Simulation summary

| crystal | case | functional | remark | result |
|---|---|---|---|---|
| (0001) face of wurtzite-structure ZnO after hydroxylation, carrying 5.6 OH bridges per nm² | O atom (in C2H5O3Zn; bonded to C and O) of the adsorbed product of the step O-ZnEt* + O3 → O-Zn(OOOEt)* (earlier: ZnEt2 binds at O-H and loses Et as C2H6), adsorbate coverage of 0.92 per nm² | HSE06 ΔSCF on r2SCAN+rVV10 geometries | its lab check passed, but had no case like this; the slab has an unscreened polarization field; the slab's own field lowers the top's lines by roughly 0.2 eV against the substrate's; the product may have lower forms; less sure, as electrons probably drifted into a level that the hole pulls down | oxygen 1s ionisation energy referred to the adsorbate-free surface's vacuum level after calibration against a single measured line 536.52 eV; EB(O 1s) − EB(substrate O 1s) 3.40 eV |
| bare amorphous InGaZnO4 | surface O atom (bonded to 2 Si of the adsorbate; 0.7 Å above the adsorbate-free surface's top heavy atom) beside reacted Si2H6 (split into H3OSi (with O from the slab, with no bond to the surface) and SiH3 (on O)), coverage 0.86 per nm² | HSE06 ΔSCF on r2SCAN+rVV10 geometries | its lab check passed, but had no case like this; one small patch, and a learned potential made the glass; other products may be lower | oxygen 1s ionisation energy referred to the adsorbate-free surface's vacuum level after calibration against a single measured line 537.57 eV; EB(O 1s) − EB(substrate O 1s) 1.52 eV |
| hydroxylated (1̄11) face of monoclinic-phase HfO₂ bearing 2.3 terminal and 2.3 bridging OH groups per square nanometer | surface O atom (bonded to H and Hf, and to Si of the adsorbate; 0.1 Å above the adsorbate-free surface's top heavy atom) beside intact adsorbed Si(OEt)4, adsorbate coverage of 0.76 per nm² | PBEsol ΔSCF on r2SCAN+rVV10 geometries | its lab check passed, but had no case like this | oxygen 1s ionisation energy referred to the adsorbate-free surface's vacuum level after calibration against a single measured line 537.20 eV; EB(O 1s) − EB(substrate O 1s) 1.85 eV |
| non-crystalline Al₂O₃ carrying 7.2 OH per nm² of surface | surface O atom (bonded to H and Al, and to B of the adsorbate; 0.2 Å below the adsorbate-free surface's top heavy atom) beside intact adsorbed BF3, adsorbate coverage of 0.90 per nm² | PBEsol ΔSCF on r2SCAN+rVV10 geometries | its lab check passed, but had no case like this; one small patch, and a learned potential made the glass; the surface is metastable, as it has a lower form; a bond of the surface opens | oxygen 1s ionisation energy referred to the adsorbate-free surface's vacuum level after calibration against a single measured line 538.95 eV; EB(O 1s) − EB(substrate O 1s) 2.90 eV |
| Si(100)-(2×1) with two H atoms per dimer, one at each end | O atom (in C13H17HfO; bonded to C and Hf) of the adsorbed product of the step Si-H* + Hf(MeCp)2Me(OMe) → Si-Hf(MeCp)2(OMe)* + CH4, adsorbate coverage of 0.85 per nm² | PBEsol ΔSCF on r2SCAN+rVV10 geometries | its lab check passed, but had no case like this; the product may have lower forms | oxygen 1s ionisation energy referred to the adsorbate-free surface's vacuum level after calibration against a single measured line 536.33 eV |
| (101) face of alpha-cristobalite (SiO₂) bearing 4.9 fluorine atoms per square nanometer | surface O atom (bonded to 2 Si; 1.4 Å below the surface's top heavy atom; one of 4 alike) | r2SCAN ΔSCF on r2SCAN+rVV10 geometries | its lab check passed, but had no case like this | O 1s core-electron binding energy (CEBE) relative to vacuum after calibration to a single measured line 539.25 eV; EB(O 1s) − EB(substrate O 1s) 0.27 eV; O 1s CLS in the initial-state approximation, relative to the substrate peak -0.08 eV; final-state component of the O 1s CLS (referenced to the substrate line) 0.35 eV |
| bare monoclinic WO3(001) | - | PBEsol ΔSCF on r2SCAN+rVV10 geometries | its lab check passed, but had no case like this | vacuum-referenced O 1s XPS binding energy of the interior component at a depth of roughly 8 Å (calibrated to a single measured peak) 536.98 eV |
| Mo(110), with half a layer of O in threefold hollows (2×1) | O atom (bonded to C; O-C 1.14 Å; one of 3 alike) of intact adsorbed Mo(CO)6, coverage 0.89 per nm² | PBEsol ΔSCF on r2SCAN+rVV10 geometries | its lab check passed, but had no case like this; at best metastable, as a reacted form is lower | O 1s core-level binding energy (CLBE, Fermi-level reference, aligned to one measured peak) 532.78 eV |
| amorphous HfO2 between TiN(001) electrodes with 5.2 more O per nm² | O atom (bonded to 1 Ti at 1.74 Å and 1 Hf at 2.12 Å with an angle of 151°; 1.7 Å from the defect's centre; 1.9 Å into the amorphous HfO2 from the electrode's outer plane) at a Ti vacancy (in the electrode's outer plane) in a stack | LAK ΔSCF on r2SCAN geometries | atoms' shifts narrowly missed their lab check; one small model of the interface; the stack has a lower, rebuilt form; atoms move off their sites; the oxide's binding energies are probably too high | O 1s core-electron binding energy (CEBE) from the Fermi level, with one-line calibration to experiment 529.37 eV |
| clean MgO(100) | surface O atom (bonded to 4 Mg, and to Al of the adsorbate; 0.4 Å above the adsorbate-free surface's top heavy atom) beside intact adsorbed AlCl3, adsorbate coverage of 0.71 per nm² | r2SCAN ΔSCF on r2SCAN+rVV10 geometries | its lab check passed, but had no case like this | oxygen 1s ionisation energy referred to the adsorbate-free surface's vacuum level after calibration against a single measured line 535.24 eV; EB(O 1s) − EB(substrate O 1s) 1.37 eV; O 1s CLS in the initial-state approximation, relative to the substrate peak 1.48 eV; final-state component of the O 1s CLS (referenced to the substrate line) -0.11 eV |
| Ru(0001) with one hcp-bound O atom per four top-layer Ru atoms (2×2 periodicity) | surface O atom (bonded to 3 Ru, and to Si of the adsorbate; 0.2 Å above the adsorbate-free surface's top heavy atom) beside intact adsorbed Si2Cl6, adsorbate coverage of 0.99 per nm² | PBEsol ΔSCF on r2SCAN+rVV10 geometries | its lab check passed, but had no case like this; at best metastable, as a reacted form is lower | O 1s core-level binding energy (CLBE, Fermi-level reference, aligned to one measured peak) 531.00 eV |
| fluorinated cubic Y₂O₃(111) (bixbyite structure, θ_F = 9.3 nm⁻²) | surface O atom (bonded to 4 Y; 1.9 Å below the surface's top heavy atom; one of 14 alike) | HSE06 ΔSCF on r2SCAN+rVV10 geometries | its lab check passed, but had no case like this; one of several forms of this termination | O 1s core-electron binding energy (CEBE) relative to vacuum after calibration to a single measured line 534.07 eV; EB(O 1s) − EB(substrate O 1s) 0.28 eV |